Simulation summary

| compound | symmetry | system | functional | DOS within ~0.4 eV of EF [states/eV per atom] |
|---|---|---|---|---|
| hexagonal Ru5Ni3 | #187 | point defect Ag_Ru (site 2 of 3), 20% Ag | r²SCAN | 1.195 |